formula; symmetry; case; theory; result
La3Ni2N3SbP; Cmcm; -; vdW-DF2; electronic density of states near the Fermi level (within about 0.4 eV) 0.333 states/eV per atom
Ti₂Pd₃; C2/m; Ag atom occupying a Ti lattice site, 1 in 12; DFT-HSE06; electronic density of states near the Fermi level (within about 0.4 eV) 0.475 states/eV per atom
LaYSeS; R3m; -; DFT (LDA); electronic density of states near the Fermi level (within about 0.4 eV) 0.480 states/eV per atom
Y2AuZn; P4/mmm; -; rev-vdW-DF2; electronic density of states near the Fermi level (within about 0.4 eV) 0.750 states/eV per atom
MgCr₃Fe₂O₈; R3m; neutral Fe-site vacancy (4-fold site), 28-atom cell; DFT-r2SCAN; "electronic density of states near the Fermi level (within about 0.4 eV) 0.241 states/eV per atom; spin polarisation near the Fermi level 88.06 %; net spin magnetic moment per cell 22 Bohr magnetons; highest spin magnetic moment among all atomic sites 3.988 Bohr magnetons"
1T-TiTe₂; -; -; DFT-HSE06; electronic density of states near the Fermi level (within about 0.4 eV) 0.317 states/eV per atom
SnGe; R3m; neutral Sn-site vacancy (site 5 of 7), 42-atom cell; DFT-r2SCAN; electronic density of states near the Fermi level (within about 0.4 eV) 0.197 states/eV per atom
TiNiAl₅; R3m; Zr atom occupying a Ti lattice site, 1 in 4; r2SCAN+SOC; electronic density of states near the Fermi level (within about 0.4 eV) 0.485 states/eV per atom
La2AgAl7; P4mm; Ga substituting for Al (site 4 of 5), 1 in 28; r2SCAN+SOC; electronic density of states near the Fermi level (within about 0.4 eV) 0.342 states/eV per atom
Y9In3N2; P-3m1; -; HISS; electronic density of states near the Fermi level (within about 0.4 eV) 0.645 states/eV per atom
Sc4Rh2AuCu; R-3m; Co substituting for Cu, 1 in 4; DFT-PBEsol; electronic density of states near the Fermi level (within about 0.4 eV) 0.630 states/eV per atom
W₂CoPt₄Cu; Pmmm; -; DFT-PBEsol; "electronic density of states near the Fermi level (within about 0.4 eV) 1.187 states/eV per atom; highest spin magnetic moment among all atomic sites 1.355 Bohr magnetons"